Calculated properties

Crystal, Symmetry, Method, Remark, Formation energy [eV/atom], lab value
monoclinic CuSn2O3, #11, r2SCAN+rVV10, -, -1.14, -
α2-trititanium aluminide, -, LDA, doubtful: it includes the strain energy of another functional's geometry, -0.29, "formation enthalpy = -23.5 kcal/mol, or -0.255 eV/atom (298 K)"
tetragonal Zn4NiPt5, #123, SCAN, -, -0.54, -
hexagonal Mg5Na, #191, r²SCAN, -, 0.11, -